When Ni on Zr's site in ZrO2 (P42/nmc) is calculated with DD-RSH-CAM, the shortest Ni–O bond length, q = -1 is 1.90 Å, the off-center displacement of Ni (charge state -1) is 0.00 Å, the shortest Ni–O bond length, q = -2 is 2.03 Å, the off-center displacement of Ni (charge state -2) is 0.25 Å, the shortest Ni–O bond length, q = -4 is 1.94 Å and the off-center displacement of Ni (charge state -4) is 0.98 Å.
When interstitial Ni in beta-Ga2O3 is calculated with HSE06, the shortest Ni–O bond length, q = +4 is 1.82 Å, the shortest Ni–O bond length, q = +3 is 1.82 Å, the shortest Ni–O bond length, q = +2 is 1.91 Å, the shortest Ni–O bond length, q = +1 is 1.83 Å and the shortest Ni–O bond length, q = 0 is 1.80 Å.
We ran HSE06 on interstitial Ni in tetragonal BaTiO3 (P4mm) (remark: the perfect host is probably unstable at 0 K) and found that its shortest Ni–O bond length, q = +3 is 1.77 Å, its shortest Ni–O bond length, q = +2 is 1.86 Å and its shortest Ni–O bond length, q = +1 is 2.01 Å.
We ran HSE06 on interstitial Ni in rhombohedral LiNbO3 (R3c) and found that its shortest Ni–O bond length, q = +4 is 1.83 Å, its shortest Ni–O bond length, q = +3 is 1.86 Å, its shortest Ni–O bond length, q = +2 is 2.05 Å, its shortest Ni–O bond length, q = +1 is 2.01 Å and its shortest Ni–O bond length, q = 0 is 1.80 Å.
When Ni at the Ti position in tausonite (SrTiO3) is calculated with DD-RSH-CAM (remark: this charge state isn't settled), the shortest Ni–O bond length, q = -4 is 2.04 Å and the off-center displacement of Ni (charge state -4) is 0.01 Å.
When Ni at the Be position in bromellite (BeO) is calculated with HSE06, the shortest Ni–O bond length, q = -2 is 1.83 Å and the off-center displacement of Ni (charge state -2) is 0.44 Å.
We ran r2SCAN on interstitial Ni in rutile TiO2 (P42/mnm) and found that its shortest Ni–O bond length, q = +2 is 1.89 Å.
When Ni at the Si position in sinoite (Si2ON2) is calculated with HSE06, the shortest Ni–O bond length, q = +1 is 1.74 Å, the off-center displacement of Ni (charge state +1) is 0.11 Å, the shortest Ni–O bond length, q = 0 is 1.77 Å, the off-center displacement of Ni (charge state 0) is 0.11 Å, the shortest Ni–O bond length, q = -1 is 1.78 Å and the off-center displacement of Ni (charge state -1) is 0.10 Å.
We ran r2SCAN on Ni at the Sn position in cassiterite (SnO2) and found that its shortest Ni–O bond length, q = -2 is 2.05 Å and its off-center displacement of Ni (charge state -2) is 0.00 Å.
We ran r2SCAN on interstitial Ni in t-HfO2 (remark: this charge state isn't settled) and found that its shortest Ni–O bond length, q = +4 is 1.84 Å.
When Ni at the La position in hexagonal La2O3 (P-3m1) is calculated with HSE06, the shortest Ni–O bond length, q = +3 is 1.86 Å, the off-center displacement of Ni (charge state +3) is 0.91 Å, the shortest Ni–O bond length, q = +2 is 1.82 Å, the off-center displacement of Ni (charge state +2) is 0.56 Å, the shortest Ni–O bond length, q = 0 is 1.79 Å and the off-center displacement of Ni (charge state 0) is 1.06 Å.